{"compound": "hydroxylated α-Al2O3(0001) (15.3 bridging OH/nm²)", "system": "C atom (in a molecule with no bond to the surface; bonded to O and 2 C; one of 6 alike) of intact adsorbed Ir(acac)3, θ = 0.73 nm⁻²", "method": "r2SCAN ΔSCF on r2SCAN+rVV10 geometries", "remark": "not checked against measurements", "core-level C 1s binding-energy shift (relative to C bonded to O and 2 C in gaseous Ir(acac)3) [eV]": -0.46, "initial-state part of the C 1s shift (relative to C bonded to O and 2 C in gaseous Ir(acac)3) [eV]": 0.07, "final-state (screening) part of the C 1s shift (relative to C bonded to O and 2 C in gaseous Ir(acac)3) [eV]": -0.53}